{"compound": "La3Cu4P4O2(101) surface", "space_group": "I4/mmm", "system": "7.9 Å film", "method": "hybrid DFT (HSE06)", "remark": "doubtful: it includes the strain energy of another functional's geometry", "surface energy [J/m^2]": 1.07}
{"compound": "WMoGe2Si2(110) surface", "space_group": "P4/mmm", "system": "4.6 Å film", "method": "HSE12s+SOC", "remark": "doubtful: it includes the strain energy of another functional's geometry", "surface energy [J/m^2]": 2.27}
{"compound": "NaMoO3F", "space_group": "P21/m", "system": "(010) surface, 3.7 Å film", "method": "DFT (r2SCAN)", "surface energy [J/m^2]": 0.36}
{"compound": "PuMn2Si2(100) surface", "space_group": "I4/mmm", "system": "7.6 Å film", "method": "PBEsol+SOC", "surface energy [J/m^2]": 2.28}
{"compound": "tetraberyllium boride(100) surface", "space_group": "P4/nmm", "system": "6.7 Å film", "method": "HISS", "remark": "doubtful: it includes the strain energy of another functional's geometry", "surface energy [J/m^2]": 2.22}
{"compound": "Y3ScAl4(110) surface", "space_group": "P4/mmm", "system": "9.9 Å film", "method": "DFT (PBEsol)", "surface energy [J/m^2]": 1.24}
{"compound": "MgYAl4(10-10) surface", "space_group": "P-3m1", "system": "14.3 Å film", "method": "r²SCAN+rVV10+SOC", "remark": "doubtful: it includes the strain energy of another functional's geometry", "surface energy [J/m^2]": 1.21}
{"compound": "Zr2TaGe2(100) surface", "space_group": "P4/mbm", "system": "6.9 Å film", "method": "PET-OMAD-S (machine-learned potential)", "surface energy [J/m^2]": 2.32}
{"compound": "Ca2Al3(100) surface", "space_group": "Fdd2", "system": "10.1 Å film", "method": "PET-MAD-S 1.6 (machine-learned potential)", "surface energy [J/m^2]": 0.92}
{"compound": "TiNbMo2N4(11-20) surface", "space_group": "P-6m2", "system": "7.1 Å film", "method": "MACE-MPA-0 (machine-learned potential)", "surface energy [J/m^2]": 1.96}
{"compound": "TaFeB", "space_group": "P-62m", "system": "(10-10) surface, 5.1 Å film", "method": "PET-OMat-S (machine-learned potential)", "surface energy [J/m^2]": 3.54}
{"compound": "Ti8Ta(110) surface", "space_group": "I4/mmm", "system": "18.4 Å film", "method": "vdW-DF-C09", "remark": "doubtful: it includes the strain energy of another functional's geometry", "surface energy [J/m^2]": 2.10}
{"compound": "Ba2FeBiO6", "space_group": "Fm-3m", "system": "(110) surface, 11.7 Å film", "method": "MACE-MPA-0 (machine-learned potential)", "remark": "not the ground state", "surface energy [J/m^2]": 1.19}
{"compound": "CsVS2(001) surface", "space_group": "C2/c", "system": "10.3 Å film", "method": "PET-OMat-S (machine-learned potential)", "surface energy [J/m^2]": 0.57}
{"compound": "MgZnTe2", "space_group": "Pna21", "system": "(010) surface, 8.9 Å film", "method": "PBEsol+U", "remark": "doubtful: it includes the strain energy of another functional's geometry", "surface energy [J/m^2]": 0.31}
{"compound": "Ta5RhPt4(101) surface", "space_group": "P4/mmm", "system": "11.1 Å film", "method": "BLYP", "remark": "doubtful: it includes the strain energy of another functional's geometry", "surface energy [J/m^2]": 1.70}
{"compound": "zircon-type ScAsO4", "space_group": "I41/amd", "system": "(110) surface, 9.5 Å film", "method": "DFT (LDA)", "surface energy [J/m^2]": 1.08}
{"compound": "titanium(11-20) surface", "space_group": "R-3m", "system": "4.3 Å film", "method": "HSE12s", "remark": "doubtful: it includes the strain energy of another functional's geometry", "surface energy [J/m^2]": 2.08, "expt.": "Ti (phase not stated): mean surface energy 1.7 J/m² (high temperature, printed temperature unit doubtful)"}
{"compound": "CdZn2S3", "space_group": "Cc", "system": "(010) surface, 5.9 Å film", "method": "PET-OMat-S (machine-learned potential)", "surface energy [J/m^2]": 0.42}
{"compound": "Ag7Cu2(10-10) surface", "space_group": "P-3m1", "system": "9.8 Å film", "method": "SevenNet-l3i5 (machine-learned potential)", "surface energy [J/m^2]": 0.79}
{"compound": "La4AgIn(110) surface", "space_group": "P4/mmm", "system": "11.1 Å film", "method": "optB86b-vdW", "remark": "doubtful: it includes the strain energy of another functional's geometry", "surface energy [J/m^2]": 0.89}
{"compound": "K2CuNbSe4(010) surface", "space_group": "Fddd", "system": "6.7 Å film", "method": "hybrid DFT (HSE06)", "surface energy [J/m^2]": 0.16}
{"compound": "BiIn3S6(010) surface", "space_group": "P2_1/m", "system": "5.8 Å film", "method": "DFT (r2SCAN)", "surface energy [J/m^2]": 0.65}
{"compound": "TaPd2(100) surface", "space_group": "Immm", "system": "7.1 Å film", "method": "r²SCAN+SOC", "remark": "doubtful: it includes the strain energy of another functional's geometry", "surface energy [J/m^2]": 2.36}